Simulation summary

- orthorhombic Ca₂NiCuSn₄ intermetallic (Amm2), (110) slab, 7.8 Å slab: BEEF-vdW work function 4.0 eV
- cubic TiNbVIr intermetallic (F4̄3m), (110) slab, 13.1 Å slab: DFT (LDA) work function 4.6 eV
- hexagonal UPt₃(0001) slab, 7.4 Å slab: DFT-PBEsol work function 4.5 eV
- IrNiGe2 (Pmc21), (010) surface, 11.9 Å film: DFT-r2SCAN work function 4.8 eV
- tetragonal HfPtNiZn intermetallic (I4̄m2), (100) slab, 9.9 Å slab: DFT-HSE06 work function 4.3 eV
- MoCo3Al2 (P4/mmm), (110) surface, 5.8 Å film: DFT-r2SCAN work function 4.7 eV
- monoclinic ordered InAs₀.₆Sb₀.₄(001) slab (C2/m), 13.1 Å slab: DFT-r2SCAN work function 4.5 eV
- Ni4Zn3Ge (I4/mmm), (100) surface, 7.7 Å film: DFT-HSE06 work function 4.5 eV